Compound, Symmetry, Theory, Result
pyrochlore Ca2Ru2O7, -, DFT-r2SCAN, maximum atomic magnetic moment μ_max 1.37 μ_B; saturation magnetisation μ_0M_s 0.00 T; energetic preference for ferromagnetism over the lowest-lying alternative ordering -134 meV per magnetic atom
CaFeOSe, Cmc21, DFT-r2SCAN, average volume per atom 19 Å^3/atom
Cu4Sc5O10, C2/m, DFT-PBE, average volume per atom 14 Å^3/atom
Fr3Ra2SbBr4, R-3m, r2SCAN+rVV10, average volume per atom 40 Å^3/atom